Sr4CdTl3 [#139] by r2SCAN → calculated bandgap 0.00 eV
SrSnF6 [#149] by r2SCAN → nearest-neighbour bond length d(Sn–F) 1.97 Å, nearest-neighbour bond length d(Sr–F) 2.42 Å
Ti4Fe2Ga5 [#10] by r2SCAN (remark: metallic, and in good metals electrons carry most of the heat) → Pugh's ratio B/G 1.70, speed of sound (longitudinal) 5.66 km s⁻¹, sound velocity vT (shear mode) 3.25 km s⁻¹, Debye sound velocity vD 3.61 km s⁻¹, Debye temperature θD 435 K, minimum lattice thermal conductivity 1.1 W m⁻¹ K⁻¹
Rb3SmY2S6 [#12] by r2SCAN+rVV10 shifted to the HSE06 gap (remark: 4f levels left out) → threshold energy for direct absorption of 1 per micrometer 3.84 eV, calculated onset–gap separation (E_onset − E_gap) 0.62 eV, threshold energy for direct absorption of 10 per micrometer 3.91 eV, direct absorption coefficient at 589 nm 0.00 per μm, ideal solar cell efficiency for a 0.5 μm thick absorber with direct absorption only 0.2 %